compound; symmetry; case; theory; remark; result
MgCuInTe₃ (magnesium copper indium telluride); Cm, #8; (010) surface, 8.9 Å slab; MS0; -; computed electronic band gap 1.43 eV
SiSO; I2₁2₁2₁, #24; -; WC; -; "isotropic shear modulus μ (Hill approximation) 27.52 GPa; Hill Young's modulus EH 65.31 GPa; Hill-averaged Poisson ratio 0.186; longitudinal sound velocity vl (polycrystalline) 5.498 km/s; vt (polycrystal) 3.413 km/s; Debye temperature derived from elastic moduli 428.7 K"
Ag₈As (silver arsenide); I4/mmm, #139; (100) surface, 17.3 Å slab; PBEsol; -; density of states within about 0.2 eV of the Fermi energy 0.311 states/eV per atom
Ta2Mo; I4/mmm; (110) surface, 11.3 Å film; r2SCAN+SOC; -; vacuum work function 4.75 eV
Ni₅Ge (nickel germanide); Cmmm, #65; (100) surface, 10.6 Å slab; HSE06; doubtful: the run may have ended in a false, metastable or unconverged electronic or spin state; "density of states within about 0.2 eV of the Fermi energy 0.281 states/eV per atom; spin polarisation near the Fermi level 13.02 %; largest atomic spin magnetic moment 1.014 Bohr magnetons"
zinc cyanamide; I4̄2d, #122; (110) surface, 12.4 Å slab; HSE06; -; surface formation energy 0.34 J/m²
Mg-Ag-Sn compound MgAg₈Sn₂; P1̄, #2; neutral Cᵢ center, 33-site supercell, all Δμ = 0 relative to the elemental phases; r²SCAN; -; E_f 3.46 eV
ordered Ba₀.₇₅Ca₀.₂₅Te; Cmmm, #65; -; HSE06; -; "computed width of the largest electronic gap close to EF 2.270 eV; computed HOMO-LUMO gap 2.270 eV"
wurtzite magnesium telluride; -; Nb_{Mg} center, 1/24 substitution; WC; doubtful: it includes the strain energy of another functional's geometry; substitution energy E_sub 4.13 eV
InMnF₃ (indium manganese fluoride); Ama2, #40; (010) surface, 13.5 Å slab; PBEsol; not the ground state; largest atomic spin magnetic moment 4.180 Bohr magnetons
Sc-Ag compound ScAg₅; P4/mmm, #123; Cu_{Ag} center (next to 10 Ag), 1/20 substitution; HSE06; -; substitution energy E_sub 0.26 eV
Ir-Ni compound Ir₂Ni; Pnma, #62; (001) surface, 15.8 Å slab; LDA; -; density of states within about 0.2 eV of the Fermi energy 1.543 states/eV per atom
Sr₄Ta₂PN₅; P1, #1; middle pair; HSE06; -; minimum P–P separation 4.828 Å
Pb₃CdS₂Se₂; R3̄m, #166; (101̄0) surface, 6.0 Å slab; PBEsol; -; VBM depth below vacuum 4.80 eV
MgHgS2; Cm; (010) surface, 5.7 Å film; WC; -; conduction band minimum below the vacuum level 3.16 eV
Sr₂CuF₆ (strontium copper fluoride); Cmce, #64; Li_{Cu} center, 1/4 substitution; PBEsol; -; "lattice constant a 16.23 Å; b-axis length 5.708 Å; unit-cell edge length c 5.704 Å; mean distance between the dopant and its 4 nearest neighbours 1.977 Å; ΔV_atom/V_atom -0.439 %"
FeN4; P-1; (110) surface, 3.6 Å film; PBEsol+SOC; -; "density of states within about 0.2 eV of the Fermi energy 0.202 states/eV per atom; largest atomic spin magnetic moment 2.295 Bohr magnetons; largest magnitude of the atomic orbital moment μL 0.056 Bohr magnetons"
IrSnTe₄ (iridium tin telluride); C2/m, #12; (010) surface, 4.1 Å slab; optB88-vdW; -; density of states within about 0.2 eV of the Fermi energy 0.528 states/eV per atom
ordered AlP₀.₁₂₅As₀.₃₇₅Sb₀.₅; Pm, #6; In_{Al} center (site 7 of 8), 1/16 substitution; PET-OMat-S (machine-learned potential); -; substitution energy E_sub 0.46 eV
CaAl₂Se₄ (calcium aluminum selenide); I422, #97; (100) surface, 3.7 Å slab; WC; doubtful: it includes the strain energy of another functional's geometry; surface formation energy 0.22 J/m²
Nb-Ir-Al compound Nb₂IrAl₃; -; slab cut parallel to the (101̄0) plane, slab thickness of about 9 Å, indexed in the ordered cell, Al atoms nearest the surface replaced with Cu; r²SCAN; -; density of states within about 0.2 eV of the Fermi energy 0.441 states/eV per atom
Ni-Ag-Al compound NiAgAl₃; R3m, #160; (112̄0) surface, 5.7 Å slab; HSE12s; -; density of states within about 0.2 eV of the Fermi energy 0.411 states/eV per atom
Pd-Ag compound Pd₄Ag₅; I4/mmm, #139; (001) surface, 7.9 Å slab; r²SCAN; doubtful: the k-mesh, or the interpolation on it, may be too coarse; vacuum work function 4.65 eV
Cs2GeCl4Br2; I4/mmm; -; HSE06; -; "lattice constant a 7.609 Å; unit-cell edge length c 10.48 Å; mass density 3.504 g/cm3; nearest-neighbor distance averaged over all atoms 2.672 Å; shortest interatomic distance 2.309 Å"